Simulation summary

skutterudite iridium triantimonide (-2.4% biaxial strain in the (111) plane) was studied in DFT (PBEsol), where its calculated minimum direct band gap equals 0.197 eV.
tellurium disulfide in No. 5 (+3.6% biaxial strain in the (100) plane) was studied in HSE06+D3(BJ), where its calculated minimum direct band gap equals 1.767 eV.
NbVO5 in Pnma was studied in HISS, where its calculated minimum direct band gap equals 4.141 eV.
TaLiNaCsS4 in No. 82 (at 3 GPa) was studied in DFT (PBEsol), where its calculated minimum direct band gap equals 2.550 eV.
Within HSEsol+SOC, B4AsSb3 in No. 160 is found to have a calculated minimum direct band gap of 1.487 eV.
scandium orthotantalate in No. 15 (-3.6% biaxial strain in the (001) plane, other dimensions held) was studied in DFT (PBEsol), where its calculated minimum direct band gap equals 3.821 eV.
Within DD-r2SCANH, Al2TeSe4 in No. 87 (+2% biaxial strain in the (001) plane, other dimensions held) is found to have a calculated minimum direct band gap of 2.776 eV.
In the lab, AgAlTe2 (chalcopyrite, I-42d) shows a band gap of 2.27 eV (300 K). silver aluminum ditelluride in No. 156 was studied in HSE06 hybrid DFT, where its calculated minimum direct band gap equals 1.156 eV and its hole effective mass (harmonic mean over directions) equals 0.339 m_0.
Within evGW0@r2SCAN, PbCdBr2I2 in C2/m (+2.25% shear strain between [010] and [001]) is found to have a calculated minimum direct band gap of 4.186 eV.
AlGa3P4 in No. 8 was studied in HSE06 hybrid DFT, where its calculated minimum direct band gap equals 1.627 eV.
Experiment gives unstrained Si (diamond, Fd-3m) a smallest direct gap of 3.4 eV (approximate). hexagonal diamond Si in P63/mmc (-2% biaxial strain in the (11-20) plane) was studied in CAM-B3LYP, where its calculated minimum direct band gap equals 4.274 eV, its total energy per atom referenced to zero strain equals 13.05 meV per atom and its average in-plane normal stress (+ tensile, − compressive) equals -5.135 GPa.
TiSi2C3 in No. 156 (-2% uniaxial strain along [0001]) was studied in GW (G₀W₀@r2SCAN), where its calculated minimum direct band gap equals 2.060 eV.
Within HISS+SOC, Al4GaN2P3 in No. 119 (-1.6% biaxial strain in the (001) plane) is found to have a calculated minimum direct band gap of 0.786 eV, a total energy per atom referenced to zero strain of 4.747 meV per atom and an average in-plane normal stress (+ tensile, − compressive) of -3.193 GPa.
Within HSE06 hybrid DFT, WLuN3 in No. 11 is found to have a calculated minimum direct band gap of 2.142 eV.
Within HSE06 hybrid DFT, Li2RbCsTe2 in No. 99 is found to have a calculated minimum direct band gap of 3.049 eV and a hole effective mass (harmonic mean over directions) of 0.749 m_0.
Within HSE06 hybrid DFT, LiTaRuPb in F-43m is found to have a calculated minimum direct band gap of 1.924 eV.